Computed values

BiSeO (I4/mmm, #139) / PBEsol+D3(BJ) / average volume per atom: 19.6 Å^3/atom